aqueous-phase F⁻ + SiH$_{3}$-SiH$_{3}$ step cleaving the Si-Si bond (cluster representation of silicon), with 1 more explicit water and 1 M etchant, adduct-forming associative path
functional: r²SCAN-D4/SMD//B3LYP-D4
remark: this method missed its lab check; with so few waters the separated reactants lie too high, so the etchant seems too reactive
Gibbs energy of the reactant complex relative to the separated reactants (25 °C): 19.5 kJ/mol
Gibbs energy of the first intermediate relative to the separated reactants (adduct, 25 °C): 13.6 kJ/mol
Gibbs energy of the second intermediate relative to the separated reactants (with the bond broken and a new group on the center, 25 °C): 45.2 kJ/mol
Gibbs energy of the third intermediate relative to the separated reactants (with the bond broken and a new group on the center, 25 °C): 40.5 kJ/mol
Gibbs energy of the fourth transition state relative to the separated reactants (H transfer, 25 °C): 36.7 kJ/mol
Gibbs energy of the product complex relative to the separated reactants (25 °C): -60.5 kJ/mol

OH⁻-mediated Hf–O bond scission in the HfO$_{2}$ model cluster Hf(OH)$_{3}$-OHf(OH)$_{3}$ in water, 4 extra explicit H2O, [etchant] = 1 M, hydrolysis pathway
functional: PBE0-D3(BJ)/SMD//B3LYP-D4
remark: this method missed its lab check; includes the metal's uptake of water; the metal may hold too few waters; forms with a further bridge, which can be much lower, were left out
Gibbs energy of the reactant complex relative to the separated reactants (25 °C): -122.1 kJ/mol
Gibbs energy of the transition state relative to the separated reactants (Hf-O breaks, 25 °C): -64.3 kJ/mol
Gibbs energy of the product complex relative to the separated reactants (25 °C): -103.3 kJ/mol

H$_{3}$O⁺-assisted cleavage of the Si–N bond of Si(NH$_{2}$)F$_{2}$-N(SiH$_{3}$)$_{2}$ (a Si3N4 model cluster) by H$_{3}$PO$_{4}$ in water, 3 extra explicit H2O, [preassociated etchant] = 1 M, associative mechanism
functional: ωB97M-V/SMD//B3LYP-D4
remark: this method missed its lab check
Gibbs energy of the reactant complex relative to the separated reactants (25 °C): 10.7 kJ/mol
Gibbs energy of the first intermediate relative to the separated reactants (adduct, 25 °C): -21.3 kJ/mol
Gibbs energy of the second transition state relative to the separated reactants (Si-O forms, 25 °C): -11.0 kJ/mol
Gibbs energy of the second intermediate relative to the separated reactants (adduct, 25 °C): -30.9 kJ/mol
Gibbs energy of the third transition state relative to the separated reactants (H transfer, 25 °C): -1.0 kJ/mol
Gibbs energy of the third intermediate relative to the separated reactants (adduct, 25 °C): -51.6 kJ/mol

rupture of the Si–Si bond in SiH$_{2}$(OH)-SiH$_{3}$ (a cluster representing silicon) by hydrolysis in aqueous medium with NH$_{3}$ as promoter, 1 M etchant, 3 more waters treated explicitly, associative channel
functional: r²SCAN-D4/SMD//B3LYP-D4
remark: this method missed its lab check
Gibbs energy of the reactant complex relative to the separated reactants (25 °C): 5.9 kJ/mol
Gibbs energy of the first transition state relative to the separated reactants (Si-O forms and H transfer, 25 °C): 39.1 kJ/mol
Gibbs energy of the first intermediate relative to the separated reactants (adduct, 25 °C): 37.6 kJ/mol
Gibbs energy of the second transition state relative to the separated reactants (Si-Si breaks, 25 °C): 51.0 kJ/mol
Gibbs energy of the second intermediate relative to the separated reactants (with the bond broken and a new group on the center, 25 °C): 22.7 kJ/mol
Gibbs energy of the third transition state relative to the separated reactants (H transfer, 25 °C): 15.6 kJ/mol

Si-C bond scission in Si(OSiH$_{3}$)$_{2}$(OH)-CH$_{3}$ (low-k SiCOH cluster model) by aqueous F⁻ in the presence of NH$_{4}$⁺, reactants plus 3 explicit H2O, preformed etchant complex conc. 1 M, direct non-adduct route
functional: r²SCAN-D4/SMD//B3LYP-D4
remark: this method missed its lab check
Gibbs energy of the reactant complex relative to the separated reactants (25 °C): 13.9 kJ/mol
Gibbs energy of the transition state relative to the separated reactants (Si-F forms, Si-C breaks and H transfer, 25 °C): 164.4 kJ/mol
Gibbs energy of the product complex relative to the separated reactants (25 °C): -68.5 kJ/mol

the aqueous oxidation of the Ge-Ge bond of GeH2(GeH3)-GeH3 (a cluster model of germanium) by H2O2, 1 further explicit water, etchant at 1 mol/L, one-step oxidation
functional: ωB97M-V/SMD//B3LYP-D4
remark: this method missed its lab check
Gibbs energy of the reactant complex relative to the separated reactants (25 °C): 29.2 kJ/mol
Gibbs energy of the transition state relative to the separated reactants (2 Ge-O bonds form, Ge-Ge breaks and O-O breaks, 25 °C): 181.5 kJ/mol
Gibbs energy of the product complex relative to the separated reactants (25 °C): -328.3 kJ/mol

Si-Ge bond oxidation in an aqueous medium with HO$_{2}$⁻ as the oxidant (SiGe represented by a SiH$_{2}$(GeH$_{3}$)-GeH$_{3}$ cluster), 2 additional explicit water molecules, 1 M etchant, stepwise oxidation
functional: ωB97M-V/C-PCM//B3LYP-D4
remark: this method missed its lab check
Gibbs energy of the reactant complex relative to the separated reactants (25 °C): 41.8 kJ/mol
Gibbs energy of the first transition state relative to the separated reactants (Si-O forms, 25 °C): 27.7 kJ/mol
Gibbs energy of the intermediate relative to the separated reactants (adduct, 25 °C): 4.2 kJ/mol
Gibbs energy of the second transition state relative to the separated reactants (Ge-O forms, Si-Ge breaks, O-O breaks and H transfer, 25 °C): 37.4 kJ/mol
Gibbs energy of the product complex relative to the separated reactants (25 °C): -410.9 kJ/mol

F⁻ attack with NH$_{4}$⁺ on the Ge-Ge bond of GeH(GeH$_{3}$)(OH)-GeH$_{3}$ in aqueous solution (germanium cluster model), reactants plus 3 explicit H2O, preformed etchant complex conc. 1 M, direct non-adduct route
functional: LC-ωPBE-D3(BJ)/SMD//B3LYP-D4
remark: this method missed its lab check
Gibbs energy of the reactant complex relative to the separated reactants (25 °C): 20.6 kJ/mol
Gibbs energy of the first transition state relative to the separated reactants (Ge-F forms and Ge-Ge breaks, 25 °C): 126.8 kJ/mol
Gibbs energy of the first intermediate relative to the separated reactants (with the bond broken and a new group on the center, 25 °C): 129.5 kJ/mol
Gibbs energy of the second intermediate relative to the separated reactants (with the bond broken and a new group on the center, 25 °C): 134.1 kJ/mol
Gibbs energy of the third transition state relative to the separated reactants (H transfer, 25 °C): 135.7 kJ/mol
Gibbs energy of the product complex relative to the separated reactants (25 °C): 37.4 kJ/mol

reaction of H$_{2}$O$_{2}$ with InCl$_{2}$(H$_{2}$O)–OIn(OH)$_{2}$(H$_{2}$O) (model compound for In$_{2}$O$_{3}$) in water that cleaves the In–O linkage but not the reagent's O–O bond, 3 additional explicit waters, etchant concentration 1 mol/L, via initial coordination of the entering group to the metal
functional: ωB97M-V/C-PCM//B3LYP-D4
remark: this method missed its lab check; includes the metal's uptake of water; the metal may hold too few waters; forms with a further bridge, which can be much lower, were left out
Gibbs energy of the reactant complex relative to the separated reactants (25 °C): -69.4 kJ/mol
Gibbs energy of the first transition state relative to the separated reactants (In-O forms, 25 °C): -58.2 kJ/mol
Gibbs energy of the first intermediate relative to the separated reactants (with the bond whole and a new group other than water on the metal, 25 °C): -83.3 kJ/mol
Gibbs energy of the second intermediate relative to the separated reactants (with the bond whole and a new group other than water on the metal, 25 °C): -80.2 kJ/mol
Gibbs energy of the third transition state relative to the separated reactants (In-O breaks, 25 °C): -41.0 kJ/mol
Gibbs energy of the product complex relative to the separated reactants (25 °C): -55.6 kJ/mol

oxidation of the Si–Si bond in the silicon cluster model SiH(SiH$_{3}$)$_{2}$-SiH$_{3}$ by HO$_{2}$⁻ in aqueous solution, cluster-continuum, 1 added explicit waters, etchant at 1 M, stepwise oxidative path
functional: DLPNO-CCSD(T)/CBS//B3LYP-D4 plus ωB97M-V/SMD solvation
remark: this method missed its lab check; with so few waters the separated reactants lie too high, so the etchant seems too reactive
Gibbs energy of the reactant complex relative to the separated reactants (25 °C): 33.3 kJ/mol
Gibbs energy of the intermediate relative to the separated reactants (with the bond whole, 25 °C): 8.1 kJ/mol
Gibbs energy of the second transition state relative to the separated reactants (Si-O forms, Si-Si breaks and O-O breaks, 25 °C): 24.0 kJ/mol
Gibbs energy of the product complex relative to the separated reactants (25 °C): -494.0 kJ/mol

aqueous cleavage of the Si-N bond of SiF$_{3}$-N(SiH$_{3}$)$_{2}$ (a cluster model of silicon nitride) by acetic acid, 1 M etchant, 3 more waters treated explicitly, associative channel
functional: LC-ωPBE-D3(BJ)/SMD//B3LYP-D4
remark: this method missed its lab check
Gibbs energy of the reactant complex relative to the separated reactants (25 °C): 29.5 kJ/mol
Gibbs energy of the first intermediate relative to the separated reactants (adduct, 25 °C): 10.9 kJ/mol
Gibbs energy of the second intermediate relative to the separated reactants (adduct, 25 °C): 10.4 kJ/mol
Gibbs energy of the third transition state relative to the separated reactants (2 H transfers, 25 °C): 40.4 kJ/mol
Gibbs energy of the third intermediate relative to the separated reactants (adduct, 25 °C): 10.2 kJ/mol
Gibbs energy of the fourth transition state relative to the separated reactants (Si-O forms and 3 H transfers, 25 °C): 34.2 kJ/mol

GeH(SiH$_{3}$)(OH)–SiH$_{3}$ + H2O (aqueous Ge–Si cleavage assisted by H$_{3}$PO$_{4}$, SiGe cluster model), 3 additional explicit water molecules, 1 M etchant, direct pathway without adduct formation
functional: ωB97M-V/SMD//B3LYP-D4
remark: this method missed its lab check
Gibbs energy of the reactant complex relative to the separated reactants (25 °C): 23.6 kJ/mol
Gibbs energy of the first transition state relative to the separated reactants (Ge-O forms, Ge-Si breaks and H transfer, 25 °C): 168.8 kJ/mol
Gibbs energy of the first intermediate relative to the separated reactants (with the bond broken and a new group on the center, 25 °C): 167.5 kJ/mol
Gibbs energy of the second intermediate relative to the separated reactants (with the bond broken and a new group on the center, 25 °C): 168.1 kJ/mol
Gibbs energy of the product complex relative to the separated reactants (25 °C): -9.5 kJ/mol

neutral Si–N hydrolysis of SiF$_{3}$-N(SiH$_{3}$)$_{2}$ (Si3N4 cluster model) in water, no added explicit waters, c(etchant) = 1 mol dm⁻³, via an associative pathway
functional: ωB97M-V/C-PCM//B3LYP-D4
remark: this method missed its lab check
Gibbs energy of the reactant complex relative to the separated reactants (25 °C): 16.4 kJ/mol
Gibbs energy of the first transition state relative to the separated reactants (Si-O forms, 25 °C): 23.4 kJ/mol
Gibbs energy of the first intermediate relative to the separated reactants (adduct, 25 °C): 24.7 kJ/mol
Gibbs energy of the second transition state relative to the separated reactants (H transfer, 25 °C): 115.1 kJ/mol
Gibbs energy of the second intermediate relative to the separated reactants (adduct, 25 °C): 1.8 kJ/mol
Gibbs energy of the third transition state relative to the separated reactants (Si-N breaks, 25 °C): 5.1 kJ/mol

Ge-H bond of GeH$_{3}$-H cleaved by HF with H$_{3}$O⁺ in water, reactants plus 3 explicit H2O, preformed etchant complex conc. 1 M, direct non-adduct route
functional: ωB97M-V/C-PCM//B3LYP-D4
remark: this method missed its lab check
Gibbs energy of the reactant complex relative to the separated reactants (25 °C): 38.2 kJ/mol
Gibbs energy of the transition state relative to the separated reactants (Ge-F forms, Ge-H breaks and 3 H transfers, 25 °C): 141.4 kJ/mol
Gibbs energy of the product complex relative to the separated reactants (25 °C): 13.8 kJ/mol

aqueous cleavage of the Si-Ge bond of SiH-Ge at a corner of a ten-atom cage cut from silicon and capped with H, as on a (111) face, with Si elsewhere (a cluster model of SiGe) by water, model with 3 extra explicit waters, reacting associatively in pure water
functional: LC-ωPBE-D3(BJ)/SMD//B3LYP-D4
remark: this method missed its lab check
Gibbs energy of the reactant complex relative to the separated reactants (25 °C): 16.6 kJ/mol
Gibbs energy of the first transition state relative to the separated reactants (Si-O forms and 2 H transfers, 25 °C): 116.7 kJ/mol
Gibbs energy of the first intermediate relative to the separated reactants (adduct, 25 °C): 106.2 kJ/mol
Gibbs energy of the second intermediate relative to the separated reactants (with the bond broken and a new group on the center, 25 °C): 127.6 kJ/mol
Gibbs energy of the third transition state relative to the separated reactants (2 H transfers, 25 °C): 124.0 kJ/mol
Gibbs energy of the product complex relative to the separated reactants (25 °C): 0.8 kJ/mol

the aqueous cleavage of the Hf-N bond of Hf(OH)3-NH2 (a cluster model of the oxidised surface of a nitride of Hf) by F⁻, 3 further explicit waters, etchant at 1 mol/L, a path on which the metal first binds the new group
functional: r²SCAN-D4/SMD//B3LYP-D4
remark: this method missed its lab check; includes the metal's uptake of water; the metal may hold too few waters
Gibbs energy of the reactant complex relative to the separated reactants (25 °C): -101.7 kJ/mol
Gibbs energy of the first transition state relative to the separated reactants (Hf-F forms, 25 °C): -73.3 kJ/mol
Gibbs energy of the intermediate relative to the separated reactants (with the bond whole and a new group other than water on the metal, 25 °C): -134.9 kJ/mol
Gibbs energy of the second transition state relative to the separated reactants (Hf-N breaks, 25 °C): -94.1 kJ/mol
Gibbs energy of the product complex relative to the separated reactants (25 °C): -123.0 kJ/mol

scission by HF(aq) with HCl(aq) of the Si–N bond in the Si(OH)$_{2}$F-NHSiH$_{3}$ cluster model of SiN_x, 3 extra explicit H2O, [preassociated etchant] = 1 M, associative mechanism
functional: PBE0-D3(BJ)/SMD//B3LYP-D4
remark: this method missed its lab check
Gibbs energy of the reactant complex relative to the separated reactants (25 °C): 12.5 kJ/mol
Gibbs energy of the first transition state relative to the separated reactants (Si-F forms, 25 °C): 33.0 kJ/mol
Gibbs energy of the intermediate relative to the separated reactants (adduct, 25 °C): -20.4 kJ/mol
Gibbs energy of the second transition state relative to the separated reactants (Si-N breaks, 25 °C): -7.3 kJ/mol
Gibbs energy of the product complex relative to the separated reactants (25 °C): -66.0 kJ/mol

acid hydrolysis of the Si-C bond of SiF$_{3}$-CH$_{2}$NH$_{2}$ by H$_{3}$O⁺ in water (cluster model of an as-deposited or plasma-treated low-k film), 1 M etchant, 3 more waters treated explicitly, associative channel
functional: PBE0-D3(BJ)/SMD//B3LYP-D4
remark: this method missed its lab check
Gibbs energy of the reactant complex relative to the separated reactants (25 °C): -13.3 kJ/mol
Gibbs energy of the first transition state relative to the separated reactants (2 Si-O bonds form, 25 °C): 10.9 kJ/mol
Gibbs energy of the intermediate relative to the separated reactants (adduct, 25 °C): -24.2 kJ/mol
Gibbs energy of the second transition state relative to the separated reactants (Si-C breaks and H transfer, 25 °C): 85.0 kJ/mol
Gibbs energy of the product complex relative to the separated reactants (25 °C): -131.8 kJ/mol

Si-Si bond-breaking attack of HF$_{2}$⁻(aq) on the SiF$_{3}$-SiH$_{2}$SiH$_{3}$ cluster model of silicon, 1 M etchant, 3 more waters treated explicitly, associative channel
functional: r²SCAN-D4/SMD//B3LYP-D4
remark: this method missed its lab check
Gibbs energy of the reactant complex relative to the separated reactants (25 °C): 17.4 kJ/mol
Gibbs energy of the first intermediate relative to the separated reactants (adduct, 25 °C): -19.4 kJ/mol
Gibbs energy of the second transition state relative to the separated reactants (Si-F forms and H transfer, 25 °C): -1.8 kJ/mol
Gibbs energy of the second intermediate relative to the separated reactants (adduct, 25 °C): -18.1 kJ/mol
Gibbs energy of the third transition state relative to the separated reactants (Si-Si breaks and H transfer, 25 °C): 26.6 kJ/mol
Gibbs energy of the product complex relative to the separated reactants (25 °C): -148.7 kJ/mol

Si–N bond cleavage in Si(NH$_{2}$)$_{2}$(OH)-NHSiH$_{3}$ (silicon nitride cluster model) via acid hydrolysis with aqueous H$_{3}$O⁺, 1 M etchant, 6 more waters treated explicitly, associative channel
functional: PBE0-D3(BJ)/SMD//B3LYP-D4
remark: this method missed its lab check
Gibbs energy of the reactant complex relative to the separated reactants (25 °C): -24.7 kJ/mol
Gibbs energy of the first transition state relative to the separated reactants (Si-O forms, 25 °C): 2.0 kJ/mol
Gibbs energy of the first intermediate relative to the separated reactants (adduct, 25 °C): -22.3 kJ/mol
Gibbs energy of the second transition state relative to the separated reactants (2 H transfers, 25 °C): -16.1 kJ/mol
Gibbs energy of the second intermediate relative to the separated reactants (adduct, 25 °C): -21.4 kJ/mol
Gibbs energy of the third intermediate relative to the separated reactants (adduct, 25 °C): -70.4 kJ/mol

F⁻ attack on a GaF$_{2}$(H$_{2}$O)-OGa(OH)$_{2}$(H$_{2}$O) cluster representing Ga$_{2}$O$_{3}$ with Ga–O bond rupture in aqueous medium, 3 additional explicit waters, etchant concentration 1 mol/L, via initial coordination of the entering group to the metal
functional: LC-ωPBE-D3(BJ)/SMD//B3LYP-D4
remark: this method missed its lab check; includes the metal's uptake of water; the metal may hold too few waters; forms with a further bridge, which can be much lower, were left out
Gibbs energy of the reactant complex relative to the separated reactants (25 °C): -12.2 kJ/mol
Gibbs energy of the intermediate relative to the separated reactants (with the bond whole and a new group other than water on the metal, 25 °C): -23.6 kJ/mol
Gibbs energy of the product complex relative to the separated reactants (25 °C): -17.2 kJ/mol

Si(OH)$_{3}$-OSi(NH$_{2}$)$_{3}$ + HF$_{2}$⁻ reaction in water (Si–O cleavage, silicon oxynitride cluster model), 1 M etchant, 3 more waters treated explicitly, associative channel
functional: ωB97M-V/C-PCM//B3LYP-D4
remark: this method missed its lab check
Gibbs energy of the reactant complex relative to the separated reactants (25 °C): 2.6 kJ/mol
Gibbs energy of the first transition state relative to the separated reactants (Si-F forms, 25 °C): 40.2 kJ/mol
Gibbs energy of the intermediate relative to the separated reactants (adduct, 25 °C): 21.3 kJ/mol
Gibbs energy of the second transition state relative to the separated reactants (Si-O breaks, 25 °C): 42.9 kJ/mol
Gibbs energy of the product complex relative to the separated reactants (25 °C): 21.5 kJ/mol

HO$_{2}$⁻-mediated cleavage of the Si-N bond of the silicon nitride cluster model Si(NHSiH$_{3}$)(NH$_{2}$)$_{2}$-NH$_{2}$ in water, the O-O bond of HO$_{2}$⁻ staying intact, 1 M etchant, 3 more waters treated explicitly, associative channel
functional: PBE0-D3(BJ)/SMD//B3LYP-D4
remark: this method missed its lab check
Gibbs energy of the reactant complex relative to the separated reactants (25 °C): 13.7 kJ/mol
Gibbs energy of the first transition state relative to the separated reactants (Si-O forms, 25 °C): 40.6 kJ/mol
Gibbs energy of the first intermediate relative to the separated reactants (adduct, 25 °C): 32.9 kJ/mol
Gibbs energy of the second transition state relative to the separated reactants (H transfer, 25 °C): 32.2 kJ/mol
Gibbs energy of the second intermediate relative to the separated reactants (adduct, 25 °C): 12.1 kJ/mol
Gibbs energy of the third transition state relative to the separated reactants (Si-N breaks, 25 °C): 15.7 kJ/mol

oxidation of the Si–Si bond in the silicon cluster model SiH(SiH$_{3}$)F-SiH$_{3}$ by ClO⁻ in aqueous solution, 3 additional explicit water molecules, 1 M etchant, stepwise oxidation
functional: DLPNO-CCSD(T)/CBS//B3LYP-D4 plus ωB97M-V/SMD solvation
remark: this method missed its lab check
Gibbs energy of the reactant complex relative to the separated reactants (25 °C): 27.3 kJ/mol
Gibbs energy of the intermediate relative to the separated reactants (adduct, 25 °C): 1.9 kJ/mol
Gibbs energy of the second transition state relative to the separated reactants (Si-O forms, Si-Si breaks and O-Cl breaks, 25 °C): 31.8 kJ/mol
Gibbs energy of the product complex relative to the separated reactants (25 °C): -491.0 kJ/mol